1. Ni_6 cluster supported on a WSe2 monolayer, lowest-energy geometry found, no chemical reaction with the support: GGA-PBEsol (remark: the same calculation in r2SCAN+rVV10 missed its lab check; rests on an intact structure that is metastable against reacting with the surface) ΔE for detaching one adatom to infinite separation on the surface 0.42 eV, energy to split into supported clusters of 4 and 2 atoms 0.65 eV, energy to split into supported clusters of 3 and 3 atoms 0.46 eV
2. V_O filled by two H in amorphous InGaZnO4: DD-PBE0 (remark: a learned potential made the glass; not checked against measurements; a larger cell would probably lower r2SCAN's barrier at some sites) H2 formation barrier standard deviation over sites (lowest single hop from two metal-bound H, defect charge 0) 0.17 eV
3. reaction SiI* + H* → HI* + Si* on Si-terminated ZrSi2(021) (axes c < a < b): r2SCAN+rVV10//rev-vdW-DF2 (remark: not checked against measurements) reaction energy relative to isolated adsorbed species, without coadsorbate interactions 1.61 eV
4. zinc-blende Si0.5Ge0.5, Ag dopant on a Si site (AgSi), ordered alloy, lowest-energy configuration for each charge state: DD-r2SCAN (remark: the spin is unsure; not checked against measurements) (+/0) level relative to the valence band maximum 0.17 eV, rate of change with pressure of E_T − E_V for the (+1/0) level -2 meV/GPa, ∂(E_CBM − ε(+1/0))/∂P -15 meV/GPa